With DFT-LDA, we obtain for a (110)-oriented Co1 Cu2 Ni3 surface [P4mm] (7.0 Å film) an E$_{vac}$ − E$_F$ of 4.9 eV. Calculations on Gd substituting for Pb (Gd$_\text{Pb}$) in rock-salt lead selenide (1 in 16) with HSE06 hybrid DFT (remark: doubtful: the k-mesh, or the interpolation on it, may be too coarse) yield a total spin moment per cell of 7 μB. With DFT-LDA, we obtain for a (100)-oriented Ca1 Ga2 N4 Si1 surface [I$\bar{4}$2m] (12.3 Å film) a calculated band gap of 0.5 eV. Calculations on K substituting for Sr (K$_\text{Sr}$) in Bi2 O4 Sr1 [C2/m] (1 in 4) with HLE16 yield a total spin moment per cell of 1.001 μB and a maximum site-projected spin moment of 0.363 μB. With GGA-PBEsol, we obtain for As substituting for Pd in pyrite-type PdN2 [Pa-3] (25% As) (remark: doubtful: a missing or small moment may come from starting with too little spin, or none) a calculated E$_{LUMO}$ − E$_{HOMO}$ of 0.000 eV. With rev-vdW-DF2, we obtain for a neutral Sr interstitial in SrRu2IrGa4 [R-3m] (32-atom cell) a density of states within about 0.4 eV of the Fermi energy of 0.539 states/eV per atom. Calculations on a neutral Mo vacancy (V$_\text{Mo}$) in Ir1 Mo1 Nb1 Zr1 [F$\bar{4}$3m] (32-atom cell) with r2SCAN meta-GGA yield a mean radial shift ⟨Δr⟩ of the defect's first neighbours (negative if inward) of -0.042 angstrom and a maximum atomic displacement in the host lattice of 0.107 angstrom. With r2SCAN meta-GGA, we obtain for a neutral Sn interstitial in ZnIn2SnO6 [R3] (40-atom cell) a maximum atomic displacement in the host lattice of 1.460 angstrom. Calculations on B3 Hf2 [Cmcm] with HISS yield a density of states within about 0.4 eV of the Fermi energy of 0.183 states/eV per atom. Calculations on a (010)-oriented Al1 As3 In4 P2 surface [Cm] (6.3 Å film) with r2SCAN meta-GGA yield an ionization potential of 5.4 eV. Calculations on Au3 Lu1 Pd1 [Cm] with r2SCAN meta-GGA yield a density of states within about 0.4 eV of the Fermi energy of 0.345 states/eV per atom and a ΔH$_{mix}$ relative to LuPd$_4$ (I4/m) and LuAu$_4$ (I4/m) of -33.53 meV atom⁻¹. Calculations on ordered In$_{0.2}$Ga$_{0.8}$Sb [Imm2] with r2SCAN meta-GGA yield a mean atomic volume of 30 Å³ per atom. With r²SCAN+rVV10, we obtain for Ag1 As1 O4 Zn1 [I$\bar{4}$] (remark: doubtful: it includes the strain energy of another functional's geometry) an E$_f$ of -1.3 eV atom⁻¹. With SCAN, we obtain for Ag1 Y3 Zn2 [P$\bar{3}$m1] a density of states within about 0.4 eV of the Fermi energy of 0.733 states/eV per atom. With HISS, we obtain for a (100)-oriented Ga1 Rh1 Ru1 Ta1 surface [I$\bar{4}$m2] (4.1 Å film) an E$_{vac}$ − E$_F$ of 4.5 eV. Calculations on Cd1 Cl2 S1 Sn1 [Cmcm] with HSE06 hybrid DFT yield a calculated lowest direct band-gap energy E$_{dir}$ of 3.346 eV and a hole conductivity effective mass (directional harmonic mean) of 1.548 m_e. With DFT-LDA, we obtain for the (100) surface of BaZrN2 [P4/nmm] (8.3 Å film) an ionization potential of 3.2 eV. Calculations on MoW5Ir4Ni2 [Cm] with HSE06 hybrid DFT yield a calculated band gap of 0.0 eV. Calculations on Al1 P1 S1 Zn1 [R3m] with PET-MAD-S 1.6+D3(BJ) (machine-learned potential) yield a mean atomic volume of 20 Å³ per atom. Calculations on Zr substituting for Ti in Tl3TiOF5 [P1] (1 in 4) with PBE0 yield a calculated widest band gap in the vicinity of the Fermi level of 5.211 eV and a calculated E$_{LUMO}$ − E$_{HOMO}$ of 5.211 eV. Calculations on Co7 Ir1 Ti8 [I4/mmm] with PET-OMat-S (machine-learned potential) yield a bulk modulus of 158 GPa. Calculations on the (110) surface of Nb8In [I4/mmm] (20.8 Å film) with HSE06 hybrid DFT yield a density of states within about 0.2 eV of the Fermi energy of 0.847 states/eV per atom. Calculations on a (100)-oriented Br2 Cl4 Cs2 Ir1 surface [I4/mmm] (3.7 Å film) with HSE12 (remark: doubtful: this k-mesh is coarse for a metal) yield an ionization potential of 7.3 eV. Calculations on TaCo2 [Cmcm] with r2SCAN meta-GGA yield a calculated band gap of 0.0 eV.